{"compound": "indium gallium zinc oxide", "space_group": "P2/m, No. 10", "system": "P at the O position, cation-ordered structure, O site coordinated by 2 Ga + 2 Zn, average distance 2.03 Å, total magnetic moment 0 μB for q = +1 and 1 μB for q = 0, metastable configuration for q = +1", "method": "HSE06 hybrid DFT", "remark": "one charge is never the lowest (negative U)", "mass-weighted displacement ΔQ between charge states +1 and 0 [amu^½ Å]": 8.37, "maximum atomic displacement between charge states +1 and 0 [Å]": 0.66}
{"compound": "monoclinic zirconium oxide", "system": "Co at the Zr position, μ_tot(q = 0) = 5 μB, μ_tot(q = -1) = 4 μB", "method": "HISS", "mass-weighted displacement ΔQ between charge states 0 and -1 [amu^½ Å]": 3.11, "maximum atomic displacement between charge states 0 and -1 [Å]": 0.27}
{"compound": "missing C atom near the interface of SiO2 on the polar faces of 4H-SiC", "system": "4H-SiC(000-1) C face against SiO2, interface 2, 5.8 Å into the 4H-SiC, 4 Si nearest neighbours", "method": "HSE06 hybrid DFT", "remark": "one site in one model; this method missed its lab check; includes rebonding", "mass-weighted displacement ΔQ between charge states 0 and -2 [amu^½ Å]": 5.0}
{"compound": "hydrogen interstitial close to the amorphous Al2O3/amorphous InGaZnO4 interface", "system": "on the a-InGaZnO4 side, 2.2 Å from interface 2, bonds: 1 O at charge +1, 1 In at charge -1", "method": "HSE06 hybrid DFT", "remark": "one site in one model; one charge is only metastable; the glass itself may hold the carrier; this method missed its lab check; includes rebonding", "mass-weighted displacement ΔQ between charge states +1 and -1 [amu^½ Å]": 25.6}
{"compound": "4H-carborundum", "system": "P at the Si position next to an interstitial H atom, hexagonal Si site, spin moment 1 μB in charge state +1 and 0 μB in charge state 0, metastable in charge state +1", "method": "r2SCAN meta-GGA", "remark": "one charge is never the lowest (negative U)", "mass-weighted displacement ΔQ between charge states +1 and 0 [amu^½ Å]": 1.32, "maximum atomic displacement between charge states +1 and 0 [Å]": 0.27}
{"compound": "diamond cubic Si", "space_group": "Fd-3m", "system": "Te on Si's site, net spin 0 μB at charge +2 and 1 μB at charge +1", "method": "HISS", "mass-weighted displacement ΔQ between charge states +2 and +1 [amu^½ Å]": 0.39, "maximum atomic displacement between charge states +2 and +1 [Å]": 0.03}
{"compound": "α-quartz silicon dioxide", "space_group": "P3221, No. 154", "system": "Pd at the Si position, spin-polarized, total moment 1 μB at charge state -1 and 0 μB at charge state -2, not the lowest-energy structure but a metastable one at charge state -1", "method": "HISS", "remark": "a lower state was found", "mass-weighted displacement ΔQ between charge states -1 and -2 [amu^½ Å]": 3.92, "maximum atomic displacement between charge states -1 and -2 [Å]": 0.37}
{"compound": "As-vacancy defect near the Al2O3–In0.5Ga0.5As(001) (cation-terminated) interface", "system": "in In0.5Ga0.5As, 1.9 Å from Al2O3/In0.5Ga0.5As interface 2, lower cation-terminated In0.5Ga0.5As(001) face, site coordinated by 2 Ga and 2 In", "method": "HSE06 hybrid DFT", "remark": "one site in one model; one charge is only metastable; includes a wider rearrangement of the stack; this method missed its lab check", "mass-weighted displacement ΔQ between charge states +1 and -1 [amu^½ Å]": 16.1}
{"compound": "diamond-cubic Ge", "space_group": "Fd-3m", "system": "C on Ge's site next to interstitial H, net spin 1 μB at charge 0 and 0 μB at charge -1, in a metastable form at charge 0", "method": "DD-r2SCAN", "remark": "it has rearranged away from the named sites", "mass-weighted displacement ΔQ between charge states 0 and -1 [amu^½ Å]": 3.58, "maximum atomic displacement between charge states 0 and -1 [Å]": 0.33}
{"compound": "aluminium nitride", "system": "Y at the Al position next to the Al vacancy, spin-polarized, total moment 2 μB at charge state -1 and 1 μB at charge state -2, not the lowest-energy structure but a metastable one at charge state -1", "method": "HSE06 hybrid DFT", "mass-weighted displacement ΔQ between charge states -1 and -2 [amu^½ Å]": 1.58, "maximum atomic displacement between charge states -1 and -2 [Å]": 0.11}
{"compound": "α-Al2O3", "space_group": "R-3c", "system": "Br on O's site, net spin 1 μB at charge +4 and 2 μB at charge +3, in a metastable form at charge +3", "method": "r2SCAN meta-GGA", "remark": "it has rearranged away from the named sites; one charge is never the lowest (negative U); the spin is unsure; an unsure charge correction", "mass-weighted displacement ΔQ between charge states +4 and +3 [amu^½ Å]": 3.49, "maximum atomic displacement between charge states +4 and +3 [Å]": 0.36}
{"compound": "gallium(III) nitride", "system": "Ga vacancy, spin-polarized, total moment 0 μB at charge state +1 and 1 μB at charge state 0, not the lowest-energy structure but a metastable one at charge state 0", "method": "r2SCAN meta-GGA", "remark": "the spin is unsure; may be a broken-symmetry spin state", "mass-weighted displacement ΔQ between charge states +1 and 0 [amu^½ Å]": 1.46, "maximum atomic displacement between charge states +1 and 0 [Å]": 0.15}
{"compound": "β-trisilicon tetranitride", "system": "Sb at the Si position, spin-polarized, total moment 1 μB at charge state 0 and 0 μB at charge state -1, not the lowest-energy structure but a metastable one at charge state -1", "method": "HISS", "remark": "one charge is never the lowest (negative U)", "mass-weighted displacement ΔQ between charge states 0 and -1 [amu^½ Å]": 2.48, "maximum atomic displacement between charge states 0 and -1 [Å]": 0.28}
{"compound": "β-Ga2O3", "space_group": "C2/m", "system": "Pt on Ga's site, on the Ga site with 6 O neighbours at a mean 2.00 Å, net spin 1 μB at charge 0 and 0 μB at charge -1", "method": "DD-r2SCAN", "mass-weighted displacement ΔQ between charge states 0 and -1 [amu^½ Å]": 2.92, "maximum atomic displacement between charge states 0 and -1 [Å]": 0.45}
{"compound": "bixbyite indium sesquioxide", "space_group": "Ia-3, No. 206", "system": "Cu at the In position, In site, CN = 6 (O), d_avg = 2.18 Å, M = 2 μB (q = 0), 1 μB (q = -1), metastable at q = -1", "method": "r2SCAN meta-GGA", "remark": "one charge would lose its carrier to a band", "mass-weighted displacement ΔQ between charge states 0 and -1 [amu^½ Å]": 2.38, "maximum atomic displacement between charge states 0 and -1 [Å]": 0.28}
{"compound": "zinc-blende Si0.5Ge0.5", "system": "Hg at the Si position, chemically ordered alloy, total spin moment of 1 μ_B in the -1 charge state and 0 μ_B in the -2 charge state", "method": "HISS", "mass-weighted displacement ΔQ between charge states -1 and -2 [amu^½ Å]": 2.14, "maximum atomic displacement between charge states -1 and -2 [Å]": 0.10}
{"compound": "interstitial H near the interface of Si3N4 on Si(111)", "system": "3.3 Å into the amorphous Si3N4 from interface 1, bonded to 1 N at charge +1, bonded to 1 Si at charge -1", "method": "HSE06 hybrid DFT", "remark": "one site in one model; one charge is only metastable; this method missed its lab check; includes rebonding", "mass-weighted displacement ΔQ between charge states +1 and -1 [amu^½ Å]": 5.6}
{"compound": "o-hafnium dioxide", "space_group": "Pca21, No. 29", "system": "Hf vacancy, spin-polarized, total moment 1 μB at charge state -3 and 0 μB at charge state -4, not the lowest-energy structure but a metastable one at charge state -4", "method": "DD-r2SCAN", "remark": "one charge is never the lowest (negative U)", "mass-weighted displacement ΔQ between charge states -3 and -4 [amu^½ Å]": 3.70, "maximum atomic displacement between charge states -3 and -4 [Å]": 0.27}
{"compound": "V_O near an interface of Hf0.5Zr0.5O2/SiO2/Si(001)", "system": "1.8 Å into the amorphous Hf0.5Zr0.5O2 from interface 3, the second interface of SiO2 with Hf0.5Zr0.5O2, at a site bonded to 1 Hf + 1 Si", "method": "HSE06 hybrid DFT", "remark": "one site in one model; one charge is only metastable; not converged with the cell's size; a lower structure may be missing; this method missed its lab check; includes rebonding", "mass-weighted displacement ΔQ between charge states +2 and 0 [amu^½ Å]": 18.1}
{"compound": "near-interfacial oxygen vacancy in the Al2O3/Si(001) system", "system": "5.4 Å inside amorphous Al2O3 from interface 1 between Al2O3 and the upper (001) surface of Si, 4-fold Al-coordinated site", "method": "HSE06 hybrid DFT", "remark": "one site in one model; one charge is only metastable; not converged with the cell's size; a lower structure may be missing; this method missed its lab check; includes rebonding", "mass-weighted displacement ΔQ between charge states +2 and 0 [amu^½ Å]": 13.2}
{"compound": "interstitial H near the interface of amorphous HfO2 on amorphous In3GaZn2O8", "system": "3.6 Å into the amorphous In3GaZn2O8 from interface 2, bonded to 1 O at charge +1, bonded to 1 In at charge -1", "method": "HSE06 hybrid DFT", "remark": "one site in one model; one charge is only metastable; this method missed its lab check; includes rebonding", "mass-weighted displacement ΔQ between charge states +1 and -1 [amu^½ Å]": 13.4}
{"compound": "gallium(III) arsenide", "system": "P at the Ga position, spin-polarized, total moment 1 μB at charge state +1 and 0 μB at charge state 0, not the lowest-energy structure but a metastable one at charge state 0", "method": "HISS", "remark": "the same atoms are lower as another defect", "mass-weighted displacement ΔQ between charge states +1 and 0 [amu^½ Å]": 1.92, "maximum atomic displacement between charge states +1 and 0 [Å]": 0.09}
{"compound": "single Si vacancy in the near-interface region of HfO2 on (001)-oriented Si", "system": "0.3 Å into the Si from interface 1, the upper (001) face of Si against HfO2, at a site bonded to 2 O + 2 Si", "method": "HSE06 hybrid DFT", "remark": "one site in one model; includes a wider rearrangement of the stack; not converged with the cell's size; this method missed its lab check; includes rebonding", "mass-weighted displacement ΔQ between charge states 0 and -2 [amu^½ Å]": 16.3}
{"compound": "Ti on Hf's site near the interface of amorphous HfO2 on amorphous SiO2", "system": "0.4 Å into the amorphous HfO2 from interface 2, at a site bonded to 7 O", "method": "HSE06 hybrid DFT", "remark": "one site in one model; the glass itself may hold the carrier; includes a wider rearrangement of the stack; not converged with the cell's size; this method missed its lab check; includes rebonding", "mass-weighted displacement ΔQ between charge states -1 and -3 [amu^½ Å]": 23.9}
{"compound": "magnesia", "system": "P at the O position, μ_tot(q = +4) = 1 μB, μ_tot(q = +3) = 0 μB", "method": "HISS", "remark": "it has rearranged away from the named sites; one charge is never the lowest (negative U); an unsure charge correction", "mass-weighted displacement ΔQ between charge states +4 and +3 [amu^½ Å]": 1.45, "maximum atomic displacement between charge states +4 and +3 [Å]": 0.15}
{"compound": "HfZrO4", "space_group": "Pc", "system": "W on Hf's site, net spin 3 μB at charge -1 and 2 μB at charge -2", "method": "r2SCAN meta-GGA", "remark": "one charge is never the lowest (negative U)", "mass-weighted displacement ΔQ between charge states -1 and -2 [amu^½ Å]": 4.07, "maximum atomic displacement between charge states -1 and -2 [Å]": 0.30}
{"compound": "C", "space_group": "Fd-3m", "system": "Ni on C's site, net spin 3 μB at charge -1 and 2 μB at charge -2", "method": "r2SCAN meta-GGA", "mass-weighted displacement ΔQ between charge states -1 and -2 [amu^½ Å]": 0.92, "maximum atomic displacement between charge states -1 and -2 [Å]": 0.10}
{"compound": "oxygen interstitial close to the amorphous HfO2/amorphous InGaZnO4 interface", "system": "within amorphous InGaZnO4, 1.4 Å off interface 1, attached to 1 O in charge state q = +2, to 1 Ga and 3 Zn in charge state q = -2", "method": "HSE06 hybrid DFT", "remark": "one site in one model; a metastable level; the glass itself may hold the carrier; includes a wider rearrangement of the stack; the defect moves or rebonds away from this site; this method missed its lab check; includes rebonding", "mass-weighted displacement ΔQ between charge states 0 and -1 [amu^½ Å]": 7.1}